Computed values

* monoclinic hafnium dioxide, Nb incorporated on the Hf sublattice neighboring the H interstitial, charge +1, spin 1/2, about C1 symmetry, nucleus: Hf with 7 O at 2.04 to 2.24 Å, 3.41 Å from the atom with the most spin: r2SCAN on HSE06 geometries N↑ − N↓ in the atom's Voronoi cell 0.004 electrons
* 4H-silicon carbide, As incorporated on the Si sublattice neighboring Sc incorporated on the Si sublattice, 4H polytype, charge +1, spin 1/2, on the hexagonal site of Si and the quasi-cubic site of Si, about Cs symmetry, nucleus: Si with 4 C at 1.86 to 1.90 Å, 1.88 Å from the atom with the most spin: hybrid DFT (HSE06) N↑ − N↓ in the atom's Voronoi cell 0.005 electrons, l = 0 projected spin population in the atom's PAW sphere -0.003 electrons, N_p↑ − N_p↓ in the atom's PAW sphere -0.008 electrons, atomic d spin population ρ_d (PAW sphere) 0.011 electrons